[LDA] wurtzite magnesium telluride(10-10), 8.0 Å slab (remark: doubtful: it includes the strain energy of another functional's geometry): surface energy per unit area = 0.37 J/m^2
[r2SCAN] rock-salt rubidium chloride(001) (Fm-3m), 6.7 Å slab: surface energy per unit area = 0.13 J/m^2